ωB97M-V/SMD//B3LYP-D4 with 12 explicit outer waters predicts that the aqueous reduction [CeF4(H2O)4] + e⁻ → [CeF4(H2O)3]⁻ + H2O (remark: the method's mean absolute error on like measurements is 0.19 V) has a standard redox potential (vs. SHE) of 0.92 V.
LAK on r²SCAN geometries predicts that an O atom (bonded to 4 In and 1 Zn at 2.08 to 2.53 Å) in amorphous multicomponent oxide with In, Ga and Zn cations in a mole ratio of 4:1:1 (quenched structure 5, no defects) (remark: such values missed their lab check; a learned potential made the glass) has a ¹⁷O quadrupolar coupling constant C_Q of -0.95 MHz.
r²SCAN predicts that oxygen on the arsenic site adjacent to interstitial hydrogen in AlAs (charge +2, Cs symmetry, local vibrational mode: the 6th highest of 7, in a phonon gap) (remark: its lab check passed, but had no case like this) has a harm. freq. of 245 cm⁻¹ and a harmonic wavenumber after ¹⁶O → ¹⁸O isotopic substitution of the defect's oxygen of 239 cm⁻¹.
rev-vdW-DF2//r²SCAN+rVV10 predicts that the reaction O(g) → O(surface) on Ge(111) with 1 ML on-top H (one per top Ge) and 14.4 O/nm² adsorbed (lateral cell area of 1.25 nm²) (remark: r2SCAN+rVV10 missed its lab check on metals; a rebuilt layer, which a real surface needn't reach) has a mean ΔE_rxn from zero up to this coverage of -5.53 eV.
HSE gives N at the O site near the SiO2-on-Al0.25Ga0.75N polar-face interfaces (5.6 Å into amorphous SiO2 from interface 1 (metal-polar Al0.25Ga0.75N(0001)/SiO2), site bonded to 2 Si) (remark: one site in one model) a net magnetic moment (spin only) in charge state +1 of 2 μB, a d_min of the N atom (bond to Si, q = +1) of 1.883 Å, an atomic charge of N in the intrinsic atomic orbital basis, charge state +1 of -0.30 e and a Hirshfeld spin population of the most spin-polarized atom, N, charge state +1 of 1.62 μB.
BEEF-vdW on rev-vdW-DF2 geometries predicts that an ordered monolayer of the phosphonic acid C6H7O3P (R-PO(OH)2 → RPO3H* + H*, R = phenyl, H* on a surface anion) on clean rutile SnO2(110) (remark: not checked against measurements; sensitive to the slab's thickness; a small difference, which magnifies errors; at one density or more, not every molecule is bonded to the surface; at one density or more, protons moved, so the layer isn't quite the equation's product; at one density or more, a proton has passed between the heads, so the equation gives their average form) has a ΔE per added molecule (3.11 → 4.66 molecules/nm², ΔE < 0 favorable) of -0.5 eV.
DD-r²SCAN predicts that indium on the hafnium site adjacent to interstitial hydrogen in monoclinic HfO2 (#14) (total magnetic moment 0 μB for q = 0 and 1 μB for q = -1) (remark: one charge is never the lowest (negative U); such values missed their lab check) has a Franck–Condon shift d_FC in charge state 0, from the geometry of charge state -1 of 1.12 eV, a Huang–Rhys S of the final charge state 0 after a vertical transition at the geometry of charge state -1 of 28, an effective vibrational energy ħΩ of the charge 0 state along the 0/-1 configuration coordinate of 33 meV and an effective vibrational energy ħΩ of the charge -1 state along the 0/-1 configuration coordinate of 31 meV.
TASK on r²SCAN geometries gives cubic SiC (3C, F-43m) with 3.12% of the carbon atoms replaced by cadmium (1.5×10²¹ cm⁻³) (periodically repeated neutral dopants, lattice constants fixed at the undoped r2SCAN values, no SOC) (remark: not checked against measurements; its carriers are neither clearly free nor bound) a computed centroid of the second-lowest majority-spin impurity band in the band gap, measured from the valence band maximum of 2.07 eV, a computed second-lowest majority-spin in-gap impurity band bottom above the VBM of 1.94 eV, a computed E_max of the second-lowest majority-spin gap-state band above the VB edge of 2.33 eV, a fractional occupancy of the second-lowest impurity band in the band gap, majority spin of 100 %, a second-lowest majority-spin in-gap impurity-band weight on Cd of 30 % and a contribution of the neighbors of Cd to the second-lowest majority-spin impurity band in the gap of 26 %.
r²SCAN+rVV10 gives an antiparallel bilayer of CdI2-type CaBr2 in AbC CbA stacking (bottom-up stacking notation, uppercase anions) (remark: not checked against measurements) a ΔE vs. AbC AcB stacking of 62.72 meV per unit cell and a d_int (distance between the layers' facing atomic planes) of 3.899 Å.
rev-vdW-DF2 gives carbon adatom on chlorine-precovered molybdenum (110) (8.9 × 10¹⁴ Cl atoms/cm²) (simulation cell of 1.12 nm² in the surface plane) (remark: this method missed its lab check on clean surfaces; the surface itself rearranges; the layer rearranges into a higher form than its reference, and a lower one may exist) a reaction energy of formation from gaseous CH4 and gaseous H2 of 1.17 eV and a change in adsorption energy relative to the clean surface (positive = weaker binding) of 0.30 eV.
r²SCAN molecular dynamics gives the recoil ejection of GeCl from the surface of (100)-oriented Si0.5Ge0.5 (2×1 surface reconstruction, termination of 1 Cl/dimer atom) (kick 50° from the outward normal at a random open azimuth to the group GeCl as a whole, which has 2 Ge-Ge and 1 Ge-Si bonds to the surface and whose Ge lies 2.05 Å below the highest atom, 1.22 nm² cell at 0 K, one trajectory after a recoil of 8.153 eV) a mag. moment on the GeCl (atomic spheres, 216.6 fs) of 0.15 μB, a mag. moment on the GeCl (atomic spheres, 254.24 fs) of 0.20 μB, a mag. moment on the GeCl (atomic spheres, 293.99 fs) of 0.20 μB, a mag. moment on the GeCl (atomic spheres, 345.49 fs) of 0.28 μB and a mag. moment on the GeCl (atomic spheres, 405.11 fs) of 0.36 μB.
r²SCAN ΔSCF on HSE06 geometries gives an N atom (bonded to 1 H at 1.02 Å and 2 Si at 1.71 to 1.76 Å; 2.9 Å from the defect's centre; 5.6 Å into the amorphous Si3N4 from the other interface) at an N vacancy (charge +1; 3.6 Å into the amorphous Si3N4 from the interface) in a stack of Si3N4/Si(111) (remark: atoms' shifts narrowly missed their lab check; one small model of the interface; atoms move off their sites) an E_B − ⟨E_B⟩ for N 1s (average taken inside the amorphous Si3N4 without the defect) of 1.71 eV.
r²SCAN predicts that the V_Ti–I complex in Ti2N (#136) (remark: not checked against measurements; the lowest interstitial has a host atom off its site, which may take a high barrier to reach; in the undisturbed crystal it would dissolve less, bind to vacancies more strongly and perhaps move faster; the small cell strains the interstitial, raising its energy) has a log10 of the vacancy concentration per host atom required to trap 50% of the I at 100 °C of -74.0, a log10 of the vacancy concentration per host atom required to trap 50% of the I at 400 °C of -41.2 and a log10 of the vacancy concentration per host atom required to trap 50% of the I at 800 °C of -26.1.
optB86b-vdW on r²SCAN geometries predicts that vacancy-mediated migration of gold in NiSi2 (#225) (substitutional on the Si site, paired with V_Si) (remark: not checked against measurements) has a vacancy–solute binding energy, positive for attraction of -0.26 eV.
optB88-vdW//rev-vdW-DF2 gives H2 adsorbed on Rh(211) precovered with 2.8 CH2CHCH2 per nm² (1.07 nm² cell) (remark: the same calculation in rev-vdW-DF2 missed its lab check on clean surfaces; an adsorbed state may be short-lived; it may split as it lands) an adsorption energy (negative values indicate binding) of -0.26 eV and a change in adsorption energy relative to the clean surface (positive = weaker binding) of 0.26 eV.
r²SCAN+rVV10 predicts that the ligand transfer F* + B(CH3)3 → CH3* + BF(CH3)2, which hands CH3 to a top Al atom (originally bonded to 5 F) on α-AlF3(11-20) (1.39 nm² cell) has a ZPE correction to the activation energy from the adsorbed state of -0.07 eV, a ZPE correction to the transition-state energy (vs. separated reactants) of 0.04 eV, a ΔZPE of adsorption before reaction of 0.11 eV and a zero-point contribution to the reaction energy with reactants and products both at infinite separation of 0.00 eV.
HSE gives fluorine substituting for oxygen in amorphous indium zinc oxide with In:Zn = 5:1 (O site originally coordinated by Zn (2.07 Å) and three In (2.16, 2.19, 2.33 Å), E_F at the CBM, referenced to ½F2 and ½O2) (remark: a learned potential made the glass; not checked against measurements; one site in one model; includes a lasting rearrangement of the glass) a defect formation energy, q = +1 of -1.62 eV.
r²SCAN+rVV10 gives 4H-SiC(11-20) with 3.7 HF nm⁻² adsorbed on the initially clean surface (lateral cell area of 1.07 nm²) (remark: this method missed its lab check on level shifts) an E_HOMO of the slab's top half (vs. vacuum level) of -6.21 eV and an E_LUMO − E_vac for the upper half of the slab of -4.14 eV.
DD-PBE0 on HSE06 geometries predicts that Ga on Hf's site next to Ti on Hf's site in HfZrO4 (Pc) (polar orthorhombic phase, Hf and Zr in alternate (001) planes, charge 0, spin 1/2, about C1 symmetry, nucleus: O with 1 Hf at 2.10 Å, 1 O at 2.17 Å, 1 Ti at 2.17 Å and 1 Zr at 2.22 Å, 2.17 Å from the atom with the most spin) (remark: a lower, rearranged state exists) has an a_iso(¹⁷O) of -69.4 MHz, an axial component of the ¹⁷O hyperfine tensor, (A∥ − A_iso)/2 of -75.0 MHz, a ¹⁷O quadrupolar coupling constant C_Q of -6.55 MHz and a Voronoi atomic spin population ρ of 0.467 electrons.
r²SCAN + T-matrix gives antimony on the zinc site in ZnO (defect charge of +1) (remark: not checked against measurements; the defect's scattering is probably a little low; a charged defect's resonance can depend on the cell's size) a lowest resonant phonon-scattering frequency, sharp or broad, from the scattering phase shifts of 1.5 THz.
r²SCAN ΔSCF gives rhodium on the gallium site in GaP (charge +2, atom: P with 1 Rh at 2.27 Å and 3 Ga at 2.42 to 2.43 Å, 2.3 Å from the defect) (remark: such values missed their lab check, which had only other elements; one k-point can split like atoms by about 0.3 eV) a P 2p initial-state CLS vs. defect-free bulk of 1.24 eV.
r²SCAN predicts that wurtzite AlN with Mg on 12.5% of the cation sites and Hf on 12.5% of the cation sites, with the dopants filling adjacent basal planes in turn (stress-free, Al36Mg6Hf6N48 cell, uniform polarization reversal through the layered hexagonal structure) (remark: the same calculation in r2SCAN+rVV10 missed its lab check; real films switch at far lower fields) has a forward intrinsic coercive field (maximum-slope estimate from the switching path) of 26.8 MV/cm and a backward-switching intrinsic E_c, from the steepest gradient of the energy–polarization path of 26.8 MV/cm.
rev-vdW-DF2//r²SCAN+rVV10 gives the reaction HBr(g) → HBr(surface, split or whole) on initially bare tetragonal SrTiO3(001), SrO-ended, after adsorbing 5.0 HBr per nm² (1.21 nm² cell) (remark: not checked against measurements; a rebuilt layer, which a real surface needn't reach) a mean ΔE_rxn from zero up to this coverage of -2.06 eV and an interval-averaged reaction energy (coverage from 2.5/nm² to the current coverage) of -1.78 eV.
r²SCAN predicts that an O atom (bonded to 3 Ga; 3.26 Å from the defect) at interstitial H (charge +1; as a hydroxyl; nearest metals Ga at 2.4 Å, Zn at 2.5 Å, Ga at 3.0 Å, Ga at 3.1 Å and Ga at 3.2 Å) in amorphous Ga-Zn oxide (Ga:Zn = 5:1) (remark: not checked against measurements; a learned potential made the glass; without the cell's charged background, about 0.2 eV higher per unit of positive charge; with the core hole its sign may differ) has an initial-state O 1s core-level binding energy shift relative to the O average in the defect-free film of -0.17 eV and an initial-state chemical shift of the O 1s XPS binding energy from the same atom's defect-free value of 0.19 eV.
RPBE//rev-vdW-DF2 gives Ir(acac)3 adsorbed on Ir(111) precovered with 3.1 C2H5 per nm² (1.61 nm² cell, acac: acetylacetonate) (remark: the same calculation in rev-vdW-DF2 missed its lab check on clean surfaces) an adsorption energy (negative values indicate binding) of 3.05 eV and a change in adsorption energy relative to the clean surface (positive = weaker binding) of 1.53 eV.
LAK on r²SCAN geometries predicts that oxygen-doped Si3Ge (P-4m2) containing 7.5×10²⁰ cm⁻³ of substitutional O_Si (2.08% of that sublattice) (ordered alloy host, neutral dopants in a periodic supercell, site with 2 Si and 2 Ge neighbors, lattice fixed at undoped r2SCAN values, C_2v site, without spin-orbit coupling) (remark: not checked against measurements) has a computed E_g (undoped host) of 0.929 eV and a computed E_LUMO − E_HOMO of the doped cell over the sampled k-points of 0.438 eV.
RPBE//rev-vdW-DF2 gives the reaction Al(dmap)(CH3)* → Al(CH3)* + dmap* on Al-terminated Ni2Al3(10-11) (dmap: 1-dimethylamino-2-propoxide) (remark: this method puts whole depositions too far uphill) a reaction energy relative to isolated adsorbed species, without coadsorbate interactions of -0.26 eV.
r²SCAN gives an O atom (bonded to 2 Ga and 2 Zn; 2.63 Å from the defect) at interstitial H (charge -1; as H on metal; nearest metals Ga at 1.6 Å, Zn at 2.3 Å, Zn at 2.4 Å, Ga at 2.7 Å and Zn at 3.1 Å) in amorphous In-Ga-Zn oxide (In:Ga:Zn = 1:3:2) (remark: not checked against measurements; a learned potential made the glass; usually not the lowest form at this charge; without the cell's charged background, about 0.2 eV higher per unit of positive charge; with the core hole its sign may differ) an initial-state O 1s core-level binding energy shift relative to the O average in the defect-free film of 0.31 eV and an initial-state chemical shift of the O 1s XPS binding energy from the same atom's defect-free value of -0.18 eV.
r²SCAN on HSE06 geometries gives silicon on the aluminum site adjacent to a vacancy on the oxygen sublattice in θ-Al2O3 (charge 0, spin 1/2, on the Al site with 4 O at a mean 1.77 Å and the O site with 3 Al at a mean 1.79 Å, about C1 symmetry, nucleus: Si with 3 O at 1.70 to 1.75 Å and 1 Al at 2.45 Å, part of the defect, 3.27 Å from the atom with the most spin) (remark: the isotropic part lacks core polarization) a Si-29 contact hyperfine constant of -376 MHz and an A_dip(²⁹Si) (A∥ = A_iso + 2A_dip) of -24.0 MHz.
r²SCAN molecular dynamics predicts that the recoil ejection of SiBr from the surface of Si(100)-(2×1), with one H on each dimer atom, then modified (H replaced by Br: 3.4 per nm²) (kick along the outward normal to the group SiBr as a whole, which has 3 Si-Si bonds to the surface and whose Si lies 2.07 Å below the highest atom, 1.18 nm² cell at 0 K, one trajectory after a recoil of 19.03 eV) has a SiBr height at 72.38 fs relative to its initial position of 3.53 Å, a SiBr height at 84.34 fs relative to its initial position of 4.02 Å, a SiBr height at 96.88 fs relative to its initial position of 4.51 Å, a SiBr height at 109.93 fs relative to its initial position of 5.01 Å and a SiBr height at 123.13 fs relative to its initial position of 5.51 Å.
scalar-relativistic LDA gives an isolated neutral Lu–Re atom pair (collision: head-on, energy: CM frame, electronic state: lowest found) (remark: not checked against measurements) a r_min at 300 eV of 0.967 Å, a r_min at 1000 eV of 0.750 Å and a r_min at 3000 eV of 0.573 Å.
r²SCAN+rVV10//rev-vdW-DF2 predicts that SiH4 adsorbed on Ru(10-15) with an Si precoverage of 5.9 nm⁻² (simulation cell of 1.35 nm² in the surface plane) (remark: the same calculation in rev-vdW-DF2 missed its lab check on clean surfaces; it may split as it lands) has an adsorption energy (negative values indicate binding) of -2.25 eV.